Computed values

BaSrAs2 [P-62m]
functional: r2SCAN+rVV10
Ba-projected ⟨ωph⟩: 90 cm^-1
Sr-projected ⟨ωph⟩: 113 cm^-1
As-projected ⟨ωph⟩: 129 cm^-1

Na3Co(CO3)2Cl [Fd-3], at 300 K
functional: r2SCAN+U
50% thermal conductivity accumulation frequency at 100 nm grain size: 50 cm^-1
90% thermal conductivity accumulation frequency at 100 nm grain size: 152 cm^-1

CrBr3 [R-3]
functional: r2SCAN+U+rVV10
constant-volume specific heat (Cv, 298 K): 0.323 J/(g K)

Sb4Te3Se3 [Cm]
functional: r2SCAN+SOC
remark: The undoped crystal's own electrons and holes change the coefficient by 10 μV/K or more up to 10¹⁸ per cm³ at 300 K, up to 10¹⁹ at 600 K and up to 10²⁰ at 900 K, and the second set's often at heavier doping and lower temperature too. Those values hang on the gap, and on giving electrons and holes the same relaxation time. r2SCAN usually makes a gap too narrow. HSE06 gives these bands a gap of 0.06 eV
intrinsic S at 300 K: -4 μV/K
intrinsic S at 600 K: 29 μV/K
intrinsic S at 900 K: 37 μV/K

Rb2MnU3O11 [R-3c]
functional: r2SCAN+U
1D u_rms(Rb) at 298 K: 0.106 angstrom
1D u_rms(Mn) at 298 K: 0.087 angstrom
1D u_rms(U) at 298 K: 0.064 angstrom
1D u_rms(O) at 298 K: 0.095 angstrom

Ba2LuInSe5 [Cmc21], T = 300 K
functional: r2SCAN+rVV10
cubic force at classical thermal amplitudes (% of harmonic): 21
% of heat-carrying phonon scattering from 4ph processes: 7
percentage contribution of tunneling to thermal conductivity: 7

Al2GeTe [I-42d], mobile holes (h⁺)
functional: HSE06+SOC
S at carrier concentration 1e+18 cm⁻³ and T = 600 K: 574 μV/K
S at carrier concentration 1e+19 cm⁻³ and T = 600 K: 380 μV/K
S at carrier concentration 1e+20 cm⁻³ and T = 600 K: 208 μV/K
S at carrier concentration 1e+21 cm⁻³ and T = 600 K: 84 μV/K

Ba2BiAlS5 [Cmc21]
functional: r2SCAN+rVV10 and r2SCAN
elastic stiffness C44: 19.2 GPa
elastic stiffness C55: 38.5 GPa
elastic stiffness C66: 28.4 GPa

HfTiO4 [P21212], electron carriers
functional: HSE06+SOC
maximum PF/τ at 300 K: 13 ×10¹⁰ W/(m K² s)
maximum PF/τ at 600 K: 22 ×10¹⁰ W/(m K² s)
maximum PF/τ at 900 K: 26 ×10¹⁰ W/(m K² s)

K2MnSe2 [Ibam], T = 300 K
functional: r2SCAN+rVV10
κL ∥ a (within one 100 nm grain): 0.94 W/mK
intragranular κ_lat along the b axis (grain size 100 nm): 0.60 W/mK
lattice contribution to the thermal conductivity along c within one grain of size 100 nm: 1.6 W/mK

HfZr3S8 [R-3m]
functional: r2SCAN+SOC
remark: The undoped crystal's own electrons and holes change the coefficient by 10 μV/K or more up to 10¹⁸ per cm³ at 900 K, and the second set's often at heavier doping and lower temperature too. Those values hang on the gap, and on giving electrons and holes the same relaxation time. r2SCAN usually makes a gap too narrow. HSE06 gives these bands a gap of 1.60 eV
carrier concentration n = p in the undoped material at 600 K: 3.5e+15 cm⁻³
carrier concentration n = p in the undoped material at 900 K: 2.4e+17 cm⁻³

Ba4MgSi2N6 [Fddd]
functional: DFT-r2SCAN
electronic dielectric constant: 5.43
vibrational part of the static dielectric constant: 16.4
RI: 2.33
double refraction: 0.084
sub-gap reflectivity R: 0.160
αe: 32.6 Å³ per formula unit

Ag2CdSnTe3S [Cm]
functional: r2SCAN+rVV10
average on-site force constant of Ag: 52 N/m
average on-site force constant of Cd: 71 N/m
average on-site force constant of Sn: 157 N/m
average on-site force constant of Te: 105 N/m
average on-site force constant of S: 118 N/m

TaVO4 [P21/c]
functional: r2SCAN+U
ΔEf: -2.95 eV atom⁻¹

zinc-blende CdS, mobile holes (h⁺)
functional: r2SCAN+SOC
S at carrier concentration 1e+18 cm⁻³ and T = 600 K: 696 μV/K
S at carrier concentration 1e+19 cm⁻³ and T = 600 K: 498 μV/K
S at carrier concentration 1e+20 cm⁻³ and T = 600 K: 302 μV/K
S at carrier concentration 1e+21 cm⁻³ and T = 600 K: 127 μV/K

BaY2Te4 [Cmcm], T = 300 K
functional: r2SCAN+rVV10
κL along a: 1.8 W/mK
lattice thermal conductivity along the b axis: 1.1 W/mK
lattice part of the thermal conductivity along c: 0.93 W/mK

α-HoSF
functional: DFT-r2SCAN
average on-site force constant of Ho: 160 N/m
average on-site force constant of S: 140 N/m
average on-site force constant of F: 94 N/m

CdZnSeS [P3m1]
functional: r2SCAN+SOC
remark: The undoped crystal's own electrons and holes change the coefficient by 10 μV/K or more up to 10¹⁸ per cm³ at 900 K, and the second set's often at heavier doping and lower temperature too. Those values hang on the gap, and on giving electrons and holes the same relaxation time. r2SCAN usually makes a gap too narrow. HSE06 gives these bands a gap of 1.53 eV
thermopower of the undoped material at 600 K assuming DOS-proportional scattering: -873 μV/K
thermopower of the undoped material at 900 K assuming DOS-proportional scattering: -588 μV/K

Sc2Al [P63/mmc]
functional: DFT-r2SCAN
remark: without LO-TO splitting
highest-frequency Γ mode without LO–TO splitting: 307 cm^-1

Mg2Pd2Ga3 [C2/m]
functional: DFT-r2SCAN
Eliashberg coupling constant λ: 0.40
partial λ of the lowest three phonon branches relative to λ_tot: 33 %
superconducting transition temperature: 0.25 K
superconducting Tc from anisotropic theory: 0.26 K
McMillan superconducting critical temperature: 0.29 K
Allen-Dynes superconducting critical temperature: 0.29 K

NbSbO5 [C2/c]
functional: DFT-r2SCAN
static relative permittivity: 26.6

stannite-type Cu2FeGeS4, T = 300 K
functional: DFT-r2SCAN
cubic force at classical thermal amplitudes (% of harmonic): 21
% of heat-carrying phonon scattering from 4ph processes: 14
percentage contribution of tunneling to thermal conductivity: 2

KMgPO4·H2O [Pmn21], holes
functional: r2SCAN+SOC
remark: The holes are so heavy that they may hop rather than move in bands, which the calculation assumes
S at carrier concentration 1e+18 cm⁻³ and T = 600 K: 920 μV/K
S at carrier concentration 1e+19 cm⁻³ and T = 600 K: 722 μV/K
S at carrier concentration 1e+20 cm⁻³ and T = 600 K: 523 μV/K
S at carrier concentration 1e+21 cm⁻³ and T = 600 K: 325 μV/K

SrV2(P2O7)2 [P-1], T = 600 K
functional: r2SCAN+U
lattice thermal conductivity κL: 1.7 W/mK
κ_lat without phonon-isotope scattering: 1.7 W/mK
lattice thermal conductivity κL for 100 nm grains: 1.7 W/mK
lattice contribution to the thermal diffusivity: 0.60 mm²/s
volumetric specific heat at constant volume: 2.87 MJ/(m³ K)
mode-heat-capacity-weighted average anharmonic linewidth as a percentage of frequency: 4.7